Crystal & Symmetry & Case & expt. & Functional & Remark & Result \\
\hline
NbNi4 & I4/m & on the lattice of NbPt4 & - & LDA & - & calculated VBM–CBM gap 0.00 eV \\
cubic PdTl₂F₆ & Fm3̄m & -0.75% uniaxial strain along [110] & - & PBEsol & - & lowest zone-centre optic mode frequency (negative when imaginary) 38.91 1/cm; one-third of the trace of the high-frequency dielectric tensor 3.141; long-wavelength index of refraction (isotropic average) 1.772 \\
hexagonal Ru₆GeSi₂ & P6̄ & - & - & BEEF-vdW & - & volume per atom 14.1 Å³ per atom \\
chalcopyrite silver aluminium diselenide & - & - & - & HSE06 & without LO-TO splitting & highest Γ-point phonon frequency 363 1/cm \\
monoclinic Y₆Si₃TeS₂ & C2/m & - & - & rSCAN & - & near-Fermi-level density of states (DOS, window half-width ≈ 0.4 eV) 0.234 states/eV per atom \\
monoclinic Cs₃K₃BrCl₂I₃ & Cm & - & - & PBEsol & - & volume per atom 42.7 Å³ per atom \\
rhombohedral Mg₂SeTe & R3̄m & - & - & HSE06 & - & volume per atom 23.1 Å³ per atom \\
orthorhombic LiSi₂P₃ & Imm2 & - & - & PBEsol & doubtful: the gap is so narrow that the bands may be crossed or inverted & calculated smallest valence-to-conduction band gap at the same k-point 0.033 eV \\
In2Ga2NSb3 & Cm & at 3 GPa & - & r²SCAN & - & lowest zone-centre optic mode frequency (negative when imaginary) 35.77 1/cm \\
monoclinic Mg₂ZrSO₃ & Cm & - & - & MACE-MPA-0 (machine-learned potential) & - & E_f -2.58 eV/atom \\
monoclinic ZnAu₂GeS₂Se₂ & C2 & - & - & PBEsol & - & Voigt–Reuss–Hill shear modulus 12.84 GPa; E_VRH 32.44 GPa; ν_VRH 0.263; speed of sound (longitudinal, polycrystalline) 2.401 km/s; polycrystalline transverse sound velocity 1.362 km/s \\
tetragonal Pt₄Si & I4/m & - & - & LAK & - & E_f -0.24 eV/atom \\
CaLa2ZrO6 & R-3 & - & - & SG4 & - & lowest zone-centre optic mode frequency (negative when imaginary) 94.96 1/cm \\
SrCa3Ag & Pm-3m & - & - & r²SCAN & - & bulk resistivity at room temperature 19.9 μΩ cm \\
CrO2 & Fm-3m & on the lattice of WO2 & unstrained CrO2 (P42/mnm): saturation moment per atom = 0.677 μB (0 K) & LDA & - & magnetic moment 0.67 μB per atom \\
monoclinic InSb₃STe₂Se₃ & Cm & - & - & r²SCAN-L & doubtful: it includes the strain energy of another functional's geometry & E_f -0.30 eV/atom \\